compound & space group & case & method & remark & result \\
\hline
SrO2 & Immm & (100) surface, 6.3 Å film & HSE06 & - & computed band-gap energy 3.0 eV \\
Li4S3OH4 & Pm & - & AM05 & doubtful: the cell and its end members may not have kept one structure & excess enthalpy over a mechanical mixture of Ama2 LiOH and Ama2 LiSH 20.61 meV atom⁻¹ \\
Pb2Ag3CuTe6 & P1 & - & r²SCAN & - & V/N 33 A^3/atom \\
NiBaGe & - & slab cut parallel to the (001) plane, about 8 Å thick (on the ordered crystal's own axes), with Si for the outermost Ge & HISS & - & WF 4.1 eV \\
InAg12Au3 & P4/mmm & neutral Kr in an interstitial position, 32-atom cell & r²SCAN & - & near-Fermi-level density of states (DOS, window half-width ≈ 0.4 eV) 0.249 states/eV per atom \\
(10-11)-oriented Ni3Ge2 surface & R-3m & 8.3 Å film & HSE06 & doubtful: it includes the strain energy of another functional's geometry & surface energy γ 1.5 J/m^2 \\
AlInPSb & Cm & neutral vacant Al site (site 3 of 4), 32-atom cell, from the pure elements & mBEEF & doubtful: it includes the strain energy of another functional's geometry & energy of formation 3.1 eV \\
Ag2O3 (silver(III) oxide) & Fdd2 & Mo dopant on an Ag site, 1 in 12 & r²SCAN & - & unit cell dimension a 10.62 angstrom; lattice parameter b 13.11 angstrom; c-axis lattice parameter 3.635 angstrom; ⟨dNN⟩ (dopant site, 4-fold coordination) 1.907 angstrom; change in average atomic volume 1.307 % \\